Calculated properties

DFT (r2SCAN) predicts that FeB-type hafnium monosilicide (remark: not checked against measurements) has a square of the intraband plasma energy along the a axis of 8.54 eV², a bb component of the squared intraband plasma frequency, (ħω_p,bb)² of 9.42 eV² and a (ħω_p,c)² of 8.34 eV².
DFT (r2SCAN) gives Ag<sub>5</sub>Ba (P6/mmm, #191) (remark: not checked against measurements) a square of the intraband plasma energy along the a axis of 14.9 eV² and a (ħω_p,c)² of 49.4 eV².
DFT (PBEsol) predicts that CaNi<sub>2</sub>Si<sub>2</sub> (I4/mmm, #139) (remark: not checked against measurements) has a square of the intraband plasma energy along the a axis of 29.4 eV² and a (ħω_p,c)² of 29.2 eV².
DFT (PBEsol) predicts that hexagonal vanadium disilicide (remark: not checked against measurements) has a square of the intraband plasma energy along the a axis of 6.27 eV² and a (ħω_p,c)² of 12.0 eV².
DFT (PBEsol) gives L10 CdPd (remark: not checked against measurements) a square of the intraband plasma energy along the a axis of 38.1 eV² and a (ħω_p,c)² of 72.6 eV².
DFT (r2SCAN) gives LiPd2Sn (Fm-3m) (remark: not checked against measurements; the lattice has imaginary phonons at 295 K in one or more functionals) a squared free-carrier (Drude) plasma energy of 58.1 eV².
RPBE predicts that D022 TaNi3 (I4/mmm) (remark: not checked against measurements) has a square of the intraband plasma energy along the a axis of 18.3 eV² and a (ħω_p,c)² of 13.9 eV².
r²SCAN+SOC gives rutile-type iridium oxide (remark: not checked against measurements) a square of the intraband plasma energy along the a axis of 12.5 eV² and a (ħω_p,c)² of 7.40 eV².